formula	system	method	remark	initial-state energy (molecule next to the bond) referenced to the free gas and the bare glass [eV]
glassy HfAl2O5	reaction Al-O + H2 → Al-H + H-O of one molecule with one Al-O bond, at one 1.66 Å bond picked for a low transition state, with the attacked Al bonded to 4 O, and the leaving O to 2 Al at an angle of 139° to the bond	r²SCAN+rVV10	not checked against measurements; a learned potential made the glass; other bonds change too; the search is unsure in glasses with a metal	0.52
amorphous SiOCN with 11% H (modelled as Si40O40N18C10H14)	reaction Si-C + CH3OH → Si-OCH3 + H-C of one molecule with one Si-C bond, at one 1.98 Å bond picked for a low transition state and for a low product, with the attacked Si bonded to 2 O, 1 N and 1 C, and the leaving C to 2 H and 2 Si at angles of 97°, 109° and 140° to the bond	rev-vdW-DF2 on r²SCAN+rVV10 geometries	not checked against measurements; the glass is a bond-switching model	0.51
glassy Zn2SiO4	reaction Si-O + H2 → Si-H + H-O of one molecule with one Si-O bond, at one 1.61 Å bond picked as typical, with the attacked Si bonded to 4 O, and the leaving O to 1 Si and 2 Zn at angles of 118° and 148° to the bond	r²SCAN on r²SCAN+rVV10 geometries	not checked against measurements; a learned potential made the glass; the search is unsure in glasses with a metal	0.01
Si40O70 model of amorphous SiOₓ with x = 1.75	reaction Si-Si + H2 → Si-H + H-Si of one molecule with one Si-Si bond, at one 2.35 Å bond picked as typical, with the attacked Si bonded to 3 O and 1 Si, and the leaving Si to 3 O and 1 Si at angles of 105°, 112° and 116° to the bond	r²SCAN+rVV10	not checked against measurements; the glass is a bond-switching model	-0.10
glassy La2Si2O7	reaction La-O + NH3 → La-NH2 + H-O of one molecule with one La-O bond, at one 2.64 Å bond picked as typical, with the attacked La bonded to 8 O, and the leaving O to 1 Si and 3 La at angles of 94°, 98° and 113° to the bond	r²SCAN+rVV10	not checked against measurements; a learned potential made the glass; the search is unsure in glasses with a metal	0.10
amorphous GeSe	reaction Ge-Ge + HF → Ge-F + H-Ge of one molecule with one Ge-Ge bond, at one 2.5 Å bond picked as typical, with the attacked Ge bonded to 2 Se and 2 Ge, and the leaving Ge to 2 Se and 2 Ge at angles of 92°, 99° and 144° to the bond	r²SCAN on r²SCAN+rVV10 geometries	not checked against measurements; a learned potential made the glass	-0.35
glassy WO3	reaction W-O + H2S → W-SH + H-O of one molecule with one W-O bond, at one 1.81 Å bond picked as typical, with the attacked W bonded to 4 O, and the leaving O to 2 W at an angle of 124° to the bond	rev-vdW-DF2 on r²SCAN+rVV10 geometries	not checked against measurements; a learned potential made the glass; its cells are open ones, with large voids; the search is unsure in glasses with a metal	-0.42
glassy Al2SiO5	reaction Al-O + H2 → Al-H + H-O of one molecule with one Al-O bond, at one 1.74 Å bond picked as typical, with the attacked Al bonded to 4 O, and the leaving O to 3 Al at angles of 100° and 129° to the bond	r²SCAN+rVV10	not checked against measurements; a learned potential made the glass; the search is unsure in glasses with a metal	1.09
glassy Na2Si2O5	reaction Na-O + H2 → Na-H + H-O of one molecule with one Na-O bond, at one 2.41 Å bond picked for a low transition state, with the attacked Na bonded to 4 O, and the leaving O to 1 Si and 4 Na at angles of 76°, 89°, 112° and 137° to the bond	r²SCAN+rVV10	not checked against measurements; a learned potential made the glass; the search is unsure in glasses with a metal	0.12
Si44O66 model of amorphous SiOₓ with x = 1.5	reaction Si-O + NH3 → Si-NH2 + H-O of one molecule with one Si-O bond, at one 1.61 Å bond picked as typical, with the attacked Si bonded to 4 O, and the leaving O to 2 Si at an angle of 165° to the bond	PBE0-D3(BJ) on r²SCAN+rVV10 geometries	not checked against measurements; the glass is a bond-switching model; other bonds change too	-0.57
glassy Si2N2O	reaction Si-N + HCl → Si-Cl + H-N of one molecule with one Si-N bond, at one 1.72 Å bond picked for a low transition state, with the attacked Si bonded to 1 O and 3 N, and the leaving N to 3 Si at angles of 87° and 122° to the bond	rev-vdW-DF2 on r²SCAN+rVV10 geometries	not checked against measurements; a learned potential made the glass	0.33
amorphous As2Se3	reaction As-Se + H2 → As-H + H-Se of one molecule with one As-Se bond, at one 2.42 Å bond picked as typical, with the attacked As bonded to 3 Se, and the leaving Se to 2 As at an angle of 91° to the bond	PBE0-D3(BJ) on r²SCAN+rVV10 geometries	not checked against measurements; a learned potential made the glass	-0.02
a-C:H with 36 at.% H (modeled as C96H54)	reaction C=C + HBr → C(Br)-CH of one molecule with one C=C bond, at one 1.34 Å bond picked as typical, with the attacked C bonded to 1 H and 2 C, and the double bond's other C to 3 C at angles of 113° and 127° to the bond	rev-vdW-DF2 on r²SCAN+rVV10 geometries	not checked against measurements; the glass is a bond-switching model	-0.02
silicon oxycarbide (amorphous, 9 at% C, 0 at% H, model formula Si42C10O64)	reaction Si-C + HCl → Si-Cl + H-C of one molecule with one Si-C bond, at one 1.88 Å bond picked for a low transition state, with the attacked Si bonded to 2 O and 2 C, and the leaving C to 4 Si at angles of 87°, 109° and 139° to the bond	PBE0-D3(BJ) on r²SCAN+rVV10 geometries	not checked against measurements; the glass is a bond-switching model	-0.43
amorphous Si28B24N54C8H10 cell representing SiBCN with 8 at.% H	reaction Si-C + CH3OH → Si-OCH3 + H-C of one molecule with one Si-C bond, at one 1.9 Å bond picked as typical, with the attacked Si bonded to 2 N and 2 C, and the leaving C to 2 B and 2 Si at angles of 95°, 115° and 130° to the bond	rev-vdW-DF2 on r²SCAN+rVV10 geometries	not checked against measurements; the glass is a bond-switching model; other bonds change too; this glass's gap and easiest reactions may be those of defects	0.69
amorphous ZnSnO3	reaction Zn-O + H2O → Zn-OH + H-O of one molecule with one Zn-O bond, at one 1.98 Å bond picked for a low product, with the attacked Zn bonded to 5 O, and the leaving O to 2 Zn and 2 Sn at angles of 94°, 102° and 108° to the bond	rev-vdW-DF2 on r²SCAN+rVV10 geometries	not checked against measurements; a learned potential made the glass; the search is unsure in glasses with a metal	-0.43